DFT results

low-density amorphous InGaZnO4 (4.75 g/cm³), O atom (bonded to 1 Ga and 2 Zn at 1.84 to 2.00 Å), defect-free, quenched sample 1
functional: HSE06 on r²SCAN geometries
remark: such values missed their lab check; a learned potential made the glass
quadrupole coupling C_Q of ¹⁷O: 5.63 MHz